First-principles data

InGaZnO4 in a low-density amorphous state at 4.75 g/cm³, O atom (bonded to 2 In and 1 Ga; 2.84 Å from the defect) at an O vacancy holding one H (charge -1; as H on metal; the missing O was bonded to 2 Ga and 1 Zn; nearest metals Zn at 1.7 Å, Ga at 1.7 Å, Ga at 2.9 Å, Ga at 3.5 Å and In at 3.8 Å) by HSE06 on r2SCAN geometries (remark: such values missed their lab check; a learned potential made the glass; metals trap two of the electrons, and in HSE06 such forms are almost never as stable as charge +1) -> ¹⁷O quadrupolar coupling constant C_Q 5.76 MHz
amorphous In-Ga-Zn-O (In:Ga:Zn = 3:2:1), O atom (bonded to 3 Ga; 1.75 Å from the defect) at interstitial H (charge +1; as a hydroxyl; nearest metals In at 2.4 Å, In at 2.6 Å, Ga at 2.6 Å, Ga at 2.6 Å and Zn at 2.7 Å) by LAK on r2SCAN geometries (remark: such values missed their lab check; a learned potential made the glass) -> ¹⁷O quadrupolar coupling constant C_Q 4.53 MHz
amorphous In-Zn-O with In:Zn = 2:1, O atom (bonded to 2 In and 2 Zn; 3.54 Å from the defect) at interstitial H (charge -1; as a hydroxyl; nearest metals In at 2.6 Å, Zn at 2.7 Å, In at 2.7 Å, In at 2.7 Å and Zn at 2.8 Å) by HSE06 on r2SCAN geometries (remark: such values missed their lab check; a learned potential made the glass; it may ionize in a larger cell; metals trap two of the electrons, and in HSE06 such forms are almost never as stable as charge +1; the sign means little, as η is near 1) -> ¹⁷O quadrupolar coupling constant C_Q -3.00 MHz
amorphous In-Ga-Zn-O (In:Ga:Zn = 4:2:3), O atom (bonded to 2 In and 1 Zn; 4.00 Å from the defect) at interstitial H (charge -1; as a hydroxyl; nearest metals In at 2.3 Å, Zn at 2.5 Å, In at 2.6 Å, Zn at 2.8 Å and In at 2.9 Å) by HSE06 on r2SCAN geometries (remark: such values missed their lab check; a learned potential made the glass; metals trap two of the electrons, and in HSE06 such forms are almost never as stable as charge +1; includes a lasting rearrangement of the glass) -> ¹⁷O quadrupolar coupling constant C_Q -2.73 MHz
amorphous In-Ga-Zn-O (In:Ga:Zn = 10:1:1), O atom (bonded to 4 In; 3.69 Å from the defect) at an O vacancy (charge +2; the missing O was bonded to 3 In; nearest metals In at 1.7 Å, In at 2.3 Å, In at 2.4 Å, In at 3.1 Å and In at 3.3 Å) by LAK on r2SCAN geometries (remark: such values missed their lab check; a learned potential made the glass; includes a lasting rearrangement of the glass; the sign means little, as η is near 1) -> ¹⁷O quadrupolar coupling constant C_Q 1.95 MHz
amorphous In-Ga-Zn oxide (In:Ga:Zn = 5:1:6), O atom (bonded to 2 In and 2 Zn; 3.87 Å from the defect) at interstitial H (charge +1; as a hydroxyl; nearest metals Zn at 2.6 Å, In at 2.7 Å, In at 2.7 Å, In at 2.9 Å and Zn at 2.9 Å) by r²SCAN (remark: such values missed their lab check; a learned potential made the glass) -> ¹⁷O quadrupolar coupling constant C_Q 2.75 MHz, asymmetry ηQ of the quadrupole coupling tensor 0.28
amorphous In-Zn-O with In:Zn = 1:3, O atom (bonded to 2 In and 1 Zn; to 2 In and 2 Zn without the defect; 2.30 Å from the defect) at an O vacancy holding one H (charge +1; as H on metal; the missing O was bonded to 3 In and 1 Zn; nearest metals Zn at 2.0 Å, In at 2.1 Å, In at 2.2 Å, In at 2.7 Å and Zn at 2.8 Å) by HSE06 on r2SCAN geometries (remark: such values missed their lab check; a learned potential made the glass; the sign means little, as η is near 1) -> ¹⁷O quadrupolar coupling constant C_Q 2.92 MHz
amorphous In-Ga-Zn-O (In:Ga:Zn = 1:1:4), O atom (bonded to 4 Zn; 3.43 Å from the defect) at interstitial H (charge +1; as a hydroxyl; nearest metals Zn at 2.3 Å, Zn at 2.4 Å, Zn at 2.4 Å, In at 2.5 Å and Zn at 2.6 Å) by HSE06 on r2SCAN geometries (remark: such values missed their lab check; a learned potential made the glass; includes a lasting rearrangement of the glass) -> ¹⁷O quadrupolar coupling constant C_Q 2.15 MHz
amorphous In-Ga-Zn-O (In:Ga:Zn = 2:2:1), O atom (bonded to 1 In, 1 Ga and 1 Zn at 1.82 to 2.16 Å), defect-free, melt-quenched sample 1 by HSE06 on r2SCAN geometries (remark: such values missed their lab check; a learned potential made the glass) -> ¹⁷O quadrupolar coupling constant C_Q 4.64 MHz
amorphous In-Ga-Zn oxide (In:Ga:Zn = 5:1:3), O atom (bonded to 2 In and 2 Zn at 1.92 to 2.34 Å), defect-free, quenched sample 1 by HSE06 on r2SCAN geometries (remark: such values missed their lab check; a learned potential made the glass) -> ¹⁷O quadrupolar coupling constant C_Q -3.47 MHz
amorphous In-Ga-Zn-O (In:Ga:Zn = 1:3:2), O atom (bonded to 1 In and 2 Ga at 1.84 to 2.14 Å), defect-free, melt-quenched sample 7 by LAK on r2SCAN geometries (remark: such values missed their lab check; a learned potential made the glass) -> ¹⁷O quadrupolar coupling constant C_Q 4.66 MHz
amorphous In-Ga-Zn-O (In:Ga:Zn = 2:1:1), O atom (bonded to 1 In and 3 Zn; to 1 In and 4 Zn without the defect; 3.73 Å from the defect) at an O vacancy (charge +2; the missing O was bonded to 2 In and 1 Ga; nearest metals In at 2.2 Å, Ga at 2.7 Å, Zn at 2.7 Å, In at 2.7 Å and Zn at 3.0 Å) by r²SCAN (remark: such values missed their lab check; a learned potential made the glass) -> ¹⁷O quadrupolar coupling constant C_Q 1.84 MHz, asymmetry ηQ of the quadrupole coupling tensor 0.16